Calculated properties

r2SCAN meta-GGA predicts that Ba₂Pd₃AgGa₄ in P4̄m2 has a ρλ figure of merit along the worst transport axis of 31.8 ×10⁻¹⁶ Ω m².

r²SCAN+rVV10 gives Rb₆At₂Cl₃ in C2/m an EFG tensor eigenvalue V_zz for At of 7.98 ×10²¹ V/m² and an asymmetry parameter of the electric field gradient at At of 0.01.

r²SCAN+U predicts that CaNiNpO₆ in C2/c has an electron mass parallel to the b-axis of 27 m0 and a m_e* at 3° from the (100) plane normal of 47 m0.

r²SCAN+rVV10 shifted to the HSE06 gap predicts that C₁₄H₁₈Cl₂CrN₂ in P1̄ has a long-wavelength index of refraction of 1.72, an optical dielectric constant of 2.97, a 589 nm refractive index of 1.75, a zero-frequency electronic birefringence Δn(0) of 0.208, an optical birefringence at 589 nm of 0.229 and a constringence of 32.

r2SCAN meta-GGA predicts that MgCuSi in Imm2 has a R(450 nm) of 60 %, a R(550 nm) of 57 %, a R(633 nm) of 49 % and a R(650 nm) of 49 %.

r²SCAN shifted to the HSE06 gap gives LaTa(PO4)2(SO4) in Cc a long-wavelength index of refraction of 1.66, an optical dielectric constant of 2.76, a 589 nm refractive index of 1.69, a zero-frequency electronic birefringence Δn(0) of 0.018, an optical birefringence at 589 nm of 0.021 and a constringence of 38.

r2SCAN meta-GGA predicts that ScPt₂Ag in P4/mmm has a cell volume per atom of 16.3 A^3/atom.

r2SCAN meta-GGA gives TiMnFe2Ir2Al2 in C2 a N(E_F) including spin-orbit coupling of 0.44 per eV per atom and an E_coh with spin-orbit coupling of 5.22 eV per atom.

r²SCAN+U gives La₂NiO₄ in P4₂/ncm a m* of holes parallel to the (001) plane of 0.75 m0.

r²SCAN+rVV10 predicts that BiAlTeCl₄ in I4̄ has an electron DOS mass m_de of 4.3 m0, an effective DOS N_c (T = 300 K) of 2.3e+20 per cm³, an E_CB2 − E_CB1 of 0.06 eV, a m_h of 9.6 m0, a density-of-states mass m_d* for holes of 11 m0 and a N_v at 300 K of 8.9e+20 per cm³.

r2SCAN meta-GGA gives Zr₂PtN in Cmcm a lightness (L*) of 78, a color coordinate a* of -4, a CIELAB b* of 6 and a chroma in the CIE L*a*b* colour space of 7.

r²SCAN+rVV10 gives Tl₃IrCl₆ in P2₁/c a cell volume per atom of 27.4 A^3/atom.

r2SCAN meta-GGA predicts that K₃NpO₄(O₂)₂ in P2₁/c has a formation enthalpy of -1.77 eV per atom.

r2SCAN meta-GGA gives ScZrRuGa in P4mm (remark: metallic, and in good metals electrons carry most of the heat) a K/G of 2.02, a speed of sound (longitudinal) of 5.45 km/s, a transverse speed of sound of 2.97 km/s, a mean acoustic wave velocity of 3.32 km/s, a θ_D of 378 K and an amorphous limit of the lattice thermal conductivity of 0.93 W/(m·K).

r²SCAN+U shifted to the HSE06 gap predicts that MgCoSn₂V₃(PO₄)₆ in P1 has a theoretical E_onset − E_g of 0.01 eV, an optical absorption edge at 10 μm⁻¹ (direct transitions only) of 1.78 eV, a 589 nm absorption coefficient due to k-conserving transitions of 1.3 per μm and an ideal solar cell efficiency for a 0.5 μm thick absorber with direct absorption only of 16.0 %.

r2SCAN meta-GGA predicts that Pd4As3Se5 in R3 has a C11 of 143 GPa, a C12 of 79.4 GPa, a C13 of 80.1 GPa, a C33 of 140 GPa, a C44 of 40.1 GPa and a C14 of 1.3 GPa.

r2SCAN meta-GGA predicts that LaCu₂InSn in P4/nmm has a real part of the dielectric function at 633 nm of 0.05 and an imaginary part of the dielectric function at 633 nm of 15.

r2SCAN meta-GGA gives Mg2Ga3CrS8 in R-3m a max. atomic-sphere spin moment m_s of 2.75 μB.

r²SCAN+rVV10 shifted to the HSE06 gap gives CsPdHBr₆ in P1̄ a theoretical E_onset − E_g of 0.18 eV, an optical absorption edge at 10 μm⁻¹ (direct transitions only) of 1.54 eV, a 589 nm absorption coefficient due to k-conserving transitions of 37 per μm and an ideal solar cell efficiency for a 0.5 μm thick absorber with direct absorption only of 27.1 %.

r2SCAN meta-GGA gives Y4Ni2C5 in Pmm2 a K_0 of 139 GPa.

r²SCAN+SOC gives C₉H₁₃N₅O₅ in P2₁ a spin splitting of the valence band of 0.00 meV and a conduction band spin-splitting energy of 0.00 meV.

r2SCAN meta-GGA gives Sc₄CoAs in Pnma a magnitude of e²qQ/h at the As site of 16.2 MHz and a highest nuclear quadrupole resonance frequency of arsenic of 8.93 MHz.

r2SCAN meta-GGA predicts that K2NaGeF8 in P-1 has a formation enthalpy of -2.69 eV per atom.

r²SCAN+U gives SrSnVF₆ in P3̄1c an ab-plane effective electron mass of 1.5 m0 and an electron mass parallel to the c-axis of 0.63 m0.

r2SCAN meta-GGA gives TaV in Cmcm a mean imaginary part of the interband dielectric function from 800 to 2500 nm of 46.

r2SCAN meta-GGA gives Ta₁₄NbAl in Cmmm an ε″ (interband, 3 eV) of 15 and an ε″ (interband, 5 eV) of 14.

r²SCAN+rVV10 shifted to the HSE06 gap gives Na₂PaSb₂Se₆ in C2/m a refractive index along c* at a wavelength of 589 nm of 2.80, a RI at 589 nm (along b) of 3.35 and a n_a(589 nm) of 3.41.

r2SCAN meta-GGA gives YCo₂SiP in I4mm a mean Y Bader volume of 13.9 Å3, a mean Co Bader volume of 12.6 Å3, a mean Si Bader volume of 14.2 Å3 and a mean P Bader volume of 17.3 Å3.

r2SCAN meta-GGA predicts that YSc5P6 in C2/m has an ε″ (interband, 3 eV) of 11 and an ε″ (interband, 5 eV) of 9.4.

r2SCAN meta-GGA predicts that Ce5Cu19P12 in P31m has a D(E_F) of 0.48 per eV per atom.

r²SCAN+rVV10 predicts that SnGe₂Se₆ in C2/c has a mean Sn Bader volume of 21.1 Å3, a mean Ge Bader volume of 15.7 Å3 and a mean Se Bader volume of 33.3 Å3.

r2SCAN meta-GGA gives BaPd₃P₂ in C2/m a formation enthalpy of -0.79 eV per atom.